Computed values

Q: What does BLYP give for Pb2Bi2Fe2ZrTiO12 [C2] (remark: not the ground state)?
A: The CBM effective mass is 1.80 m_0.

Q: What does PET-MAD-S 1.6 (machine-learned potential) give for Ba3SrSi8 [R32]?
A: The E_f is -0.43 eV/atom.

Q: What does DFT (PBEsol) give for the orthorhombic Al₂AsGaP₂ (010) surface [Imm2, #44] (3.9 Å thin film)?
A: The electron affinity (EA) is 3.73 eV.

Q: What does DFT (PBE) give for the trigonal intermetallic TaWMo (11-20) surface [P3m1, #156] (4.5 Å thin film)?
A: The surface energy γ is 2.86 J/m^2.

Q: What does PET-OMat-S (machine-learned potential) give for the zinc-blende SeZn (110) surface (4.1 Å thin film)?
A: The surface energy γ is 0.23 J/m^2.
Experiment gives the (110) surface of SeZn (F-43m) a surface energy of 0.6 J/m² ((110) face, fracture energy, fracture experiments).

Task: estimate the DFT (PBE) result for the (11-20) surface of trigonal barium cadmium phosphide (BaCd₂P₂) [P-3m1, #164] (8.9 Å thin film).
Answer: electron affinity (EA) 3.15 eV

Q: What does DFT-LDA give for the (001) surface of tetragonal strontium silver oxide (Sr₂AgO₄) [I4/mmm, #139] (18.7 Å thin film) (remark: doubtful)?
A: The DOS within ~0.2 eV of EF is 0.182 states/eV per atom.

Task: estimate the r2SCAN meta-GGA result for monoclinic C₅GeSi₅Sn [Cm, #8].
Answer: ρ 3.226 g/cm³, mean nearest-neighbour (NN) spacing 1.857 Å, a-axis length 16.70 Å, b-axis length 2.970 Å, c-axis lattice parameter 10.17 Å and ∠(a, c) of the conventional cell 127.0 deg

Q: What does SevenNet-l3i5 (machine-learned potential) give for Ti2SiGeO8 [Immm]?
A: The transverse sound velocity vt of the polycrystalline aggregate is 5.098 km/s and the θD from the mean sound velocity is 789.8 K.

Q: What does DFT-LDA give for orthorhombic ordered W₀.₅Mo₀.₅ [Cmmm, #65]?
A: The E_f is 0.00 eV/atom.

Task: estimate the DFT (PBEsol) result for monoclinic ordered Sc₀.₈Al₀.₂N [C2/m, #12].
Answer: compression modulus 217 GPa

Q: What does LAK give for the (11-20) surface of Mg2AsI [R3m] (6.6 Å film) (remark: doubtful: the cell's symmetry or starting geometry may have kept it from a lower structure)?
A: The electron affinity (EA) is 3.28 eV.

Task: estimate the DFT (PBE) result for a Ga_Ge center (6-fold site) in orthorhombic Ge₃N₈Si₂Zr [Imm2, #44] (substitution level 1/6).
Answer: substitutional energy 0.90 eV

Q: What does r2SCAN meta-GGA give for a La_Y center (10-fold site) in hexagonal As₂S₃Y₄ [P-6m2, #187] (substitution level 1/12) (remark: doubtful: it includes the strain energy of another functional's geometry)?
A: The substitutional energy is -0.06 eV.

Task: estimate the DFT (PBEsol) result for a neutral Cl vacancy (site 1 of 3) in Na6Cl5Br [C2/m] (36-atom cell).
Answer: average outward breathing displacement of the defect's nearest neighbours 0.006 Å and largest displacement of a host atom 0.027 Å

Task: estimate the PBE+D3(BJ) result for trigonal MoSSe [P-3m1, #164].
Answer: mean atomic volume 18.5 Å³ per atom